{"formula": "C₃≡Si• centre near the nitrided SiO2/4H-SiC interfaces on the polar faces", "case": "0.7 Å into the 4H-SiC from interface 1, the Si face, (0001), of 4H-SiC against nitrided SiO2, total charge 0, reaction: Si• + HCl → Si-Cl + H", "xc": "hybrid DFT (HSE06)", "remark": "one path at one site in one model; not checked against measurements", "EIS − E(DB⁰) − E(HCl, gas) [eV]": 0.95, "energy of the transition state with respect to the neutral dangling bond plus free HCl [eV]": 1.20, "final-state energy, EFS, with the bare neutral dangling bond and HCl in the gas phase as the energy zero [eV]": 0.61, "ΔE of reaction, isolated reactants to isolated products [eV]": 0.40}